RPBE//r2SCAN+rVV10 gives the reaction Ru(tmm)(CO)3 → Ru(tmm)(CO)2* + CO* (Ru(tmm)(CO)3 = tricarbonyl(trimethylenemethane)ruthenium) on Cu(110) (clean surface) (1.08 nm² periodic slab model) (remark: r2SCAN+rVV10 missed its lab check on barriers; a higher saddle may lie on the way; the adsorbed molecule has a nearly broken bond) an E_TS − E_IS, with the adsorbed state as initial state (IS) of 0.88 eV.

optB88-vdW//r2SCAN+rVV10 gives the reaction [C4H3S]* + Mo(CO)6 → [C4H3S]Mo(CO)5* + CO at a full inhibitor layer of thiophene (bound by thiophene → C4H3S* + ½ H2; 3.9 per nm²) on pristine (100) surface of TiN (1.78 nm² periodic slab model) (remark: not checked against measurements; its electronic state is in doubt) an E_TS − E_IS, with the adsorbed state as initial state (IS) of 1.20 eV.

transition-state theory on r2SCAN+rVV10 (no better than guessing on published processes) gives the initial uptake of tris(acetylacetonato)rhodium with no inhibitor on adsorbate-free Ru(0001) against non-crystalline Si3N4 with 4.3 NH2 and 4.3 NH per square nanometre (precursor gas at 10 Pa) (remark: this method missed its lab check on sticking probabilities; first steps on ideal surfaces, not a film's selectivity; one patch of a glass that a learned potential made; the slab has a lower form; this approach missed its lab check on selectivity; uptake on Ru(0001) may be too high; uptake on Si3N4 may be too low) a log10 uptake rate on Ru(0001) minus log10 uptake rate on Si3N4 at 150 °C of 15.3, a log10 uptake rate on Ru(0001) minus log10 uptake rate on Si3N4 at 250 °C of 13.4 and a log10 uptake rate on Ru(0001) minus log10 uptake rate on Si3N4 at 350 °C of 12.3.

transition-state theory on r2SCAN+rVV10 predicts that the reaction [C4H10O3Si]H* + HfCp(NMe2)3 → [C4H10O3Si]Hf(C5H5)(NMe2)2* + HNMe2 (HfCp(NMe2)3 = (cyclopentadienyl)tris(dimethylamido)hafnium) at a full inhibitor layer of butyltrihydroxysilane (bound by Si(nBu)(OH)3 → SiC4H11O3* + ½ H2; 5.1 per nm²), less one molecule per cell, on Ru(0001) (clean surface) (at a gas pressure of 10 Pa, in a 1.57 nm² simulation cell) (remark: not checked against measurements; an unconfirmed saddle; the reference layer relaxed to a lower form; with estimated vibrations) has an Arrhenius activation energy referenced to the adsorbed state at 250 °C of 1.35 eV, a log10 of the prefactor of the reaction from the adsorbed state in s⁻¹ at 250 °C of 8.4, a log10[k(250 °C)/s⁻¹] for the adsorbed precursor state reacting of -4.7 and a log10 of the reaction probability at 250 °C of -17.8.